Formula  Symmetry  Method  Remark  Result
Co-Ag-Al compound CoAgAl  No. 216  EAM (force field)  not the ground state  elastic constant C11 93.22 GPa; elastic constant C12 99.20 GPa; elastic constant C44 -31.94 GPa
Nb-Mo compound NbMo4  No. 139  MACE-MPA-0 (machine-learned potential)  -  elastic constant C11 275.7 GPa; elastic constant C12 191.0 GPa; elastic constant C13 123.3 GPa; elastic constant C33 389.6 GPa; elastic constant C44 33.55 GPa
Ni-V compound NiV2  No. 225  SevenNet-0 (machine-learned potential)  -  elastic constant C11 198.3 GPa; elastic constant C12 156.7 GPa; elastic constant C44 -10.83 GPa
SrRuN2  P4/nmm  PET-MAD-S 1.6 (machine-learned potential)  -  elastic constant C11 114.7 GPa; elastic constant C12 226.0 GPa; elastic constant C13 84.40 GPa; elastic constant C33 203.8 GPa; elastic constant C44 46.79 GPa
Tl2Zn3N2Te  P6/mmm  MACE-MPA-0 (machine-learned potential)  -  elastic constant C11 85.14 GPa; elastic constant C12 86.70 GPa; elastic constant C13 12.79 GPa; elastic constant C33 61.49 GPa; elastic constant C44 4.71 GPa
RbCuAlN2  P-4m2  PET-OMat-S (machine-learned potential)  -  elastic constant C11 132.0 GPa; elastic constant C12 28.93 GPa; elastic constant C13 24.74 GPa; elastic constant C33 87.93 GPa; elastic constant C44 -6.03 GPa
Mg-Pd-Sn compound MgPd2Sn2  No. 129  SevenNet-0 (machine-learned potential)  -  elastic constant C11 50.25 GPa; elastic constant C12 98.61 GPa; elastic constant C13 73.91 GPa; elastic constant C33 125.0 GPa; elastic constant C44 2.32 GPa
Mn-Ni-Ga-Sn compound MnNiGaSn  No. 216  PET-OMat-S (machine-learned potential)  -  elastic constant C11 55.92 GPa; elastic constant C12 95.42 GPa; elastic constant C44 6.86 GPa